Calculated properties

According to OFR2, CoPTe (P2₁/c) (remark: doubtful: it includes the strain energy of another functional's geometry) has a formation energy of -0.38 eV per atom.
According to DFT-PBEsol, RaSb2O6 (P-31m) has a formation energy of -1.91 eV per atom.